BSe [No. 166], 2D sheet, 4 layers by r2SCAN+D3(BJ) -> freestanding-film absorptance A(589 nm) 0.000 %, freestanding-film absorptance A(193 nm) 49.21 %